SiC (space group P6$_{3}$mc, #186), N substituting for C at the Si-core basal-plane 90° Shockley partial, 4H polytype, Burgers vector 1/3⟨1-100⟩, line along ⟨11-20⟩, glide plane (0001), core structure: glide set, with the single-period reconstruction, one defect per 12.3 Å of line; HSE06 on r2SCAN geometries (remark: not checked against measurements); lowest-formation-energy charge state in the dislocation core, E$_{F}$ at midgap: 1 e; ground-state charge of the defect in bulk material away from the dislocation, E$_{F}$ at the middle of the band gap: 1 e; ε(+1/0) − E$_{VBM}$,bulk at the core: 2.10 eV
GaAs (space group F$\bar{4}$3m, #216), nickel interstitial at the Ga-core Lomer edge dislocation, Burgers vector 1/2⟨110⟩, line along ⟨110⟩, glide plane (001), core structure: 5/7 ring, one defect per 16.0 Å of line; HSE06 on r2SCAN geometries (remark: not checked against measurements; the crystal between the cell's cores is strongly sheared); equilibrium charge state q at the dislocation core for E$_{F}$ = E$_{VBM}$ + 47% of E$_{g}$: 1 e; ground-state charge of the defect in bulk material away from the dislocation, Fermi level 47% of the gap above the valence band edge: 0.00 e; bulk defect level (+1/0) above E$_{v}$: 0.60 eV